Simulation summary

Q: What does HSEsol give for a (010) film of BeZnS2 (about 12 Å thick ({10-10} on the underlying hexagonal axes), with Te for the outermost S)?
A: The theoretical smallest direct gap is 2.141 eV.